Computed values

* BH overlayer on Ru(0001), slab area 1.02 × 10⁻¹⁴ cm² per cell: optB88-vdW//rev-vdW-DF2 (remark: lies above a mixture of thinner and denser layers in rev-vdW-DF2) average formation energy per adsorbate with respect to BH3 and H2 gases, 3.9 adsorbates/nm² -1.74 eV, average formation energy per adsorbate with respect to BH3 and H2 gases, 9.8 adsorbates/nm² -1.77 eV
* Cl-adatom-covered hexagonal MoSi2(10-11) (Si-terminated), slab area 1.07 × 10⁻¹⁴ cm² per cell: RPBE//rev-vdW-DF2 (remark: not checked against measurements) E_f per adsorbate at 0.9 nm⁻² (average, referenced to Cl2(g)) -1.73 eV, E_f per adsorbate at 3.7 nm⁻² (average, referenced to Cl2(g)) -1.62 eV
* CHC adsorbed on Ni/Si-terminated NiSi(111), slab area 1.16 × 10⁻¹⁴ cm² per cell: r²SCAN+rVV10//rev-vdW-DF2 (remark: not checked against measurements; the surface itself rearranges) average formation energy per adsorbate with respect to CH4 and H2 gases, 10.4 adsorbates/nm² 4.06 eV
* an adlayer of OH on Rh(211), 1.07 nm² cell: RPBE//rev-vdW-DF2 average formation energy per adsorbate with respect to H2O and H2 gases, 0.9 adsorbates/nm² -0.20 eV, average formation energy per adsorbate with respect to H2O and H2 gases, 3.7 adsorbates/nm² -0.05 eV, average formation energy per adsorbate with respect to H2O and H2 gases, 5.6 adsorbates/nm² 0.09 eV, average formation energy per adsorbate with respect to H2O and H2 gases, 7.5 adsorbates/nm² 0.17 eV, average formation energy per adsorbate with respect to H2O and H2 gases, 11.2 adsorbates/nm² 0.28 eV, average formation energy per adsorbate with respect to H2O and H2 gases, 15.0 adsorbates/nm² 0.51 eV